First-principles data

the aqueous cleavage of the Si-Si bond of Si(SiH3)2(OH)-SiH3 (a cluster model of silicon) by F⁻, 3 further explicit waters, etchant at 1 mol/L, associative path / DLPNO-CCSD(T)/CBS//B3LYP-D4 plus ωB97M-V/SMD solvation (remark: this method missed its lab check; the change with temperature is unreliable) / base-10 logarithm of the per-bond Eyring rate in s⁻¹ at 80 °C and an etchant concentration of 1 mol L⁻¹ 0.4
short-circuited W(110)/Hf0.5Zr0.5O2(001)/W(110) capacitor with a polar Pca2_1 film, 8 cation planes thick, ordered alloy, bcc W strained to fit the film, abrupt single-domain model, polarization counted from cubic fluorite, with 1/2 O removed and 1/2 N added for each outermost cation at its top interface, at the bottom electrode / LDA on r2SCAN+rVV10 geometries (remark: the same calculation in r2SCAN+rVV10 missed its lab check; includes any change in the interface's bonding) / electron barrier with polarization pointing away from the electrode minus that with it pointing toward the electrode -0.32 eV
dehydrated amorphous SiO2 with strained, exposed Si sites and 1.4 free OH/nm², C atom (bonded to 3 H and Si; one of 3 alike) of intact adsorbed SiMe3(NEt2), θ = 0.69 nm⁻² / r2SCAN ΔSCF on r2SCAN+rVV10 geometries (remark: its lab check passed, but had no case like this; one small patch, and a learned potential made the glass; the surface is metastable, as it has a lower form) / C 1s binding energy (referenced to the vacuum level of the adsorbate-free surface, calibrated to one measured line) 290.57 eV
bare β-Si3N4(0001), reaction Si2Cl6 → SiCl3* + SiCl3* (dissociative adsorption; SiCl3 = trichlorosilyl), cell area 1.50 nm² / rev-vdW-DF2//r2SCAN+rVV10 (remark: not checked against measurements) / reactant Ead (negative for exothermic adsorption) -3.39 eV / reaction energy (from the separated reactants to the product, at the best site found) -3.35 eV
bare (111)-oriented copper surface, C atom (bonded to O and 2 C, and to Cu of the surface; C-O 1.31 Å, C-C 1.40 to 1.53 Å, C-surface Cu 2.36 Å) of intact adsorbed hexafluoroacetylacetone (enol), θ = 1.14 nm⁻² / RPBE ΔSCF on r2SCAN+rVV10 geometries (remark: its lab check passed, but had no case like this) / Fermi-referenced C 1s XPS binding energy calibrated to a single measured peak 285.62 eV
amorphous TiO2 with 4.1 OH/nm², reaction O-H* + Hf(MeCp)2Me(OMe) → O-Hf(MeCp)2Me* + MeOH (Hf(MeCp)2Me(OMe) = methoxo(methyl)bis(methylcyclopentadienyl)hafnium), cell footprint 1.46 nm², gas pressure set to 10 Pa / transition-state theory on rev-vdW-DF2//r2SCAN+rVV10 (remark: this method missed its lab check on sticking probabilities; one patch of a glass that a learned potential made; with estimated vibrations) / Arrhenius activation energy of the reaction from the adsorbed state at 250 °C 0.33 eV / log10 of the rate constant from the adsorbed state in s⁻¹ at 250 °C 11.3 / decadic logarithm of the reverse reaction rate constant, k in s⁻¹, at 250 °C 9.9 / log10 of the reaction probability per impingement at T = 250 °C -0.1
amorphous MoO3 with 4.1 OH per nm² (a model of molybdenum's native oxide), reaction C6H11O* + H* → C6H12O at a full inhibitor layer of 3-hexyne (bound by hexyne + H* → C6H11*; 2.7 per nm²), 1.46 nm² cell / r2SCAN+rVV10 (remark: this method missed its lab check on layers' densities and losses; one patch of a glass that a learned potential made; the reference surface relaxed to a lower form) / energy barrier 1.31 eV / reaction energy to the adsorbed products 0.85 eV / reaction energy with products at infinite separation 2.72 eV / by-product desorption energy 1.86 eV
Si₂Ge≡Si• centre near the HfO2/SiO2/Si0.75Ge0.25(001) interface, Si0.75Ge0.25 pseudomorphically strained to Si, 0.4 Å into the Si0.75Ge0.25 from interface 1, the upper (001) face of Si0.75Ge0.25 against SiO2, total charge 0, reaction: Si-H → H in one of that atom's back bonds / HISS (remark: one path at one site in one model; the same calculation in HSE06 missed its lab check) / Ea (forward) 1.86 eV / reverse barrier 0.34 eV / energy difference between final and initial states, E_f − Ei 1.52 eV
hcp Os (10-13)[1-210] symmetric tilt boundary / r²SCAN / shortest Os–Os interatomic distance 2.57 angstrom
amorphous indium gallium zinc oxide with an atomic ratio of In:Ga:Zn = 4:2:3, In atom (bonded to 6 O; 3.51 Å from the defect) at an O vacancy holding one H (charge +1; as H on metal; the missing O was bonded to 1 In, 1 Ga and 2 Zn; nearest metals Zn at 1.8 Å, Zn at 2.1 Å, In at 2.5 Å, Ga at 2.9 Å and Zn at 3.4 Å) / HSE06 on r2SCAN geometries (remark: such values missed their lab check, which had only other elements; a learned potential made the glass) / ¹¹⁵In nuclear quadrupole coupling constant (C_Q) 181 MHz
P–Nb pair (neutral atoms, isolated), lowest electronic state found, relative to the separated-atom limit / scalar-relativistic PBE0 (remark: not checked against measurements) / V(r = 1.1 Å) 69.79 eV / V(r = 1.2 Å) 44.00 eV / V(r = 1.3 Å) 27.37 eV / V(r = 1.4 Å) 16.57 eV / V(r = 1.5 Å) 9.176 eV / V(r = 1.6 Å) 4.029 eV
CH3CH(CH3)NC(CH3)NC(CH3)CH3 on Ni-terminated delta-Ni2Si(100) (axes b < a < c) / rev-vdW-DF2 / shortest adsorbate-to-substrate C–Ni bond distance 2.04 angstrom / shortest adsorbate-to-substrate N–Ni bond distance 1.90 angstrom / largest C-C bond length inside the adsorbate 1.53 angstrom / maximum C–N bond distance in the adsorbate 1.49 angstrom
glassy GeO2, reaction Ge-O + H2 → Ge-H + H-O of one molecule with one Ge-O bond, lowest value found among bonds of this type / r2SCAN+rVV10 (remark: barely checked against measurements; a learned potential made the glass; probably about 0.2 eV too low, to judge by coupled cluster on molecules; reducing the cations instead may be far more favourable) / saddle-point energy (isolated molecule + pristine glass taken as zero) 1.32 eV
4H-silicon carbide, point defect Pt_{C}, polytype 4H, cubic (k) C lattice site, charge state 0 / r²SCAN / Pt displacement from the ideal lattice site 0.49 angstrom
gaseous HfMe, name: methylhafnium / ωB97M-V//ωB97X-D3(BJ) (remark: more diffuse functions might bind the anion more; the ion is at best metastable) / energy change on structural relaxation of the anion after vertical electron attachment -0.02 eV
Ti substituting for Ni at the Σ5 (310)[001] symmetric tilt grain boundary in NiAl with the CsCl structure, 0.78 nm² per solute atom / RPBE (remark: not checked against measurements) / Rice-Wang change in cleavage work per impurity atom (negative when embrittling), impurity left in place on cleavage 0.62 eV